ωB97M-V//ωB97X-D3(BJ) predicts that the reaction CrO2⁺(g) → CrO(g) + O⁺(g) (remark: not checked against measurements; unsure, as CCSD(T) disagrees; the double hybrid and the other functionals disagree) has a dissociation energy at 0 K of 8.97 eV.
ωB97M-V//ωB97X-D3(BJ) predicts that gas-phase elimination of atomic chlorine from PtCl(CO)2⁺ yielding Pt(CO)2⁺ (remark: not checked against measurements) has a dissociation energy at 0 K of 2.42 eV.
ωB97M-V//ωB97X-D3(BJ) predicts that the gas-phase dissociation Ta(OEt)2⁻ → Ta(OEt) + OEt⁻ (remark: not checked against measurements; a ground state's spin is unsure) has a dissociation energy at 0 K of 4.13 eV.
ωB97M-V//ωB97X-D3(BJ) predicts that the gas-phase dissociation RuF3⁻ → RuF2 + F⁻ (remark: not checked against measurements) has a dissociation energy at 0 K of 2.85 eV.
ωB97M-V//ωB97X-D3(BJ) predicts that the gas-phase dissociation nOctSH⁻ (in loosely held pieces) → CH3CH2CH2CH2CH2CH2CH2CH2 + SH⁻ (parent molecule: 1-octanethiol) (remark: not checked against measurements; the ion is at best metastable) has a dissociation energy at 0 K of 0.40 eV.
ωB97M-V//ωB97X-D3(BJ) predicts that the gas-phase dissociation IrO2Cl⁺ → IrO2⁺ + Cl (remark: not checked against measurements) has a dissociation energy at 0 K of 3.45 eV.
ωB97M-V//ωB97X-D3(BJ) predicts that the gas-phase dissociation TaCl5(NCMe)⁺ → TaCl5 + MeCN⁺ (NCMe: acetonitrile) (remark: not checked against measurements) has a dissociation energy at 0 K of 3.33 eV.
ωB97M-V//ωB97X-D3(BJ) predicts that the gas-phase dissociation Sb(OMe)3⁻ → Sb(OMe)2⁻ + OCH3 (remark: not checked against measurements) has a dissociation energy at 0 K of 2.20 eV.
ωB97M-V//ωB97X-D3(BJ) gives the gas-phase dissociation MoCp2H2⁺ → MoCp2H + H⁺ (remark: not checked against measurements) a dissociation energy at 0 K of 10.07 eV.
ωB97M-V//ωB97X-D3(BJ) predicts that CO neutral loss (Co(SiCl3)(CO)4⁻ → Co(SiCl3)(CO)3⁻, gas phase) (remark: not checked against measurements; the double hybrid and the other functionals disagree) has a dissociation energy at 0 K of 0.03 eV.
ωB97M-V//ωB97X-D3(BJ) predicts that the gas-phase dissociation HfCl3(OSiMe3)⁺ → HfCl3⁺ + OSiMe3 (remark: not checked against measurements) has a dissociation energy at 0 K of 4.38 eV.
ωB97M-V//ωB97X-D3(BJ) gives the reaction NbBr3⁺(g) → NbBr2(g) + Br⁺(g) (remark: not checked against measurements) a dissociation energy at 0 K of 7.39 eV.